First-principles data

- Mg3NbRh4 (I4/mmm, No. 139): r²SCAN average Bader charge of Mg 1.59 e, average Bader charge of Nb 1.34 e, average Bader charge of Rh -1.53 e
- Fe2TcI8 (C2/m, No. 12): r2SCAN+U+rVV10 average Bader charge of Fe 1.01 e, average Bader charge of Tc 1.00 e, average Bader charge of I -0.38 e
- SrSc2Mg9 (R-3m): r²SCAN average Bader charge of Sr 1.25 e, average Bader charge of Sc 1.07 e
- Au2GeTe (R-3m): r²SCAN average Bader charge of Au -0.36 e, average Bader charge of Ge 0.54 e, average Bader charge of Te 0.17 e
- Fr2RbF3 (Immm, No. 71): r²SCAN average Bader charge of Fr 0.90 e, average Bader charge of Rb 0.89 e, average Bader charge of F -0.90 e
- SrAgZn (Pnma): r²SCAN average Bader charge of Sr 1.33 e, average Bader charge of Ag -0.94 e, average Bader charge of Zn -0.39 e
- Pb2Cu10O4(SeO3)4Cl7 (Cm, No. 8): r2SCAN+U+rVV10 average Bader charge of Pb 1.43 e, average Bader charge of Cu 1.15 e, average Bader charge of Se 2.10 e, average Bader charge of Cl -0.67 e, average Bader charge of O -1.13 e
- Gd3Fe4CmO12 (Pm, No. 6): r2SCAN+U average Bader charge of Gd 2.16 e, average Bader charge of Fe 1.89 e, ⟨q_Bader⟩(Cm) 2.12 e, average Bader charge of O -1.35 e
- K2NpTa3O12 (R-3m): r²SCAN average Bader charge of K 0.93 e, average Bader charge of Np 2.99 e, average Bader charge of Ta 3.07 e, average Bader charge of O -1.17 e
- KTmSnCl6 (P312, No. 149): r2SCAN+rVV10 average Bader charge of K 0.88 e, average Bader charge of Tm 2.13 e, average Bader charge of Sn 1.37 e, average Bader charge of Cl -0.73 e
- C10H10AgClN4O4S (P21212): r2SCAN+rVV10 average Bader charge of Ag 0.63 e, average Bader charge of C 0.44 e, average Bader charge of O -1.06 e, average Bader charge of N -1.31 e, average Bader charge of H 0.11 e, average Bader charge of S 0.06 e
- C10H8I2N2O2Pb (C2/c, No. 15): r2SCAN+rVV10 average Bader charge of N -0.71 e, average Bader charge of H 0.11 e, average Bader charge of Pb 1.20 e, average Bader charge of C 0.19 e, average Bader charge of O -0.67 e, average Bader charge of I -0.61 e
- Ti5TaSn2 (P-4m2, No. 115): r²SCAN average Bader charge of Ti 0.75 e, average Bader charge of Ta -0.59 e, average Bader charge of Sn -1.59 e
- V2WCr (Fm-3m, No. 225): r²SCAN average Bader charge of V 0.63 e, average Bader charge of W -1.22 e, average Bader charge of Cr -0.04 e
- C15H14N2OSe (P-1, No. 2): r2SCAN+rVV10 average Bader charge of C 0.20 e, average Bader charge of H 0.07 e, average Bader charge of O -1.16 e, average Bader charge of N -1.33 e, average Bader charge of Se -0.20 e
- Ag2MnGeSe4 (Pmn2_1, No. 31): r2SCAN+rVV10 average Bader charge of Ag 0.33 e, average Bader charge of Mn 1.13 e, average Bader charge of Ge 1.05 e, average Bader charge of Se -0.71 e
- Mg2CdPuO6 (R3): r2SCAN+U average Bader charge of Mg 1.76 e, average Bader charge of Cd 1.35 e, average Bader charge of Pu 2.65 e, average Bader charge of O -1.25 e
- BaMg2FeH8 (P-3m1): r²SCAN average Bader charge of Ba 1.48 e, average Bader charge of Mg 1.68 e, average Bader charge of Fe 0.14 e, average Bader charge of H -0.62 e
- Ca2AgZn4Ge3 (P-4m2, No. 115): r²SCAN average Bader charge of Ca 1.41 e, average Bader charge of Ag -0.48 e, average Bader charge of Zn 0.04 e, average Bader charge of Ge -0.84 e
- BaLaZn2 (P4/mmm): r²SCAN average Bader charge of Ba 1.05 e, average Bader charge of La 1.14 e, average Bader charge of Zn -1.10 e
- CaLaCuGa (F-43m, No. 216): r²SCAN average Bader charge of Ca 1.32 e, average Bader charge of La 1.23 e, average Bader charge of Cu -1.09 e, average Bader charge of Ga -1.47 e
- TlNiInBr6 (P312): r2SCAN+U+rVV10 average Bader charge of Tl 0.73 e, average Bader charge of Ni 1.03 e, average Bader charge of In 1.53 e, average Bader charge of Br -0.55 e
- LaAu6In (Pmm2): r²SCAN average Bader charge of La 1.77 e, average Bader charge of Au -0.45 e, average Bader charge of In 0.90 e
- LaZrP2 (R-3m): r²SCAN average Bader charge of La 1.58 e, average Bader charge of Zr 1.83 e, average Bader charge of P -1.70 e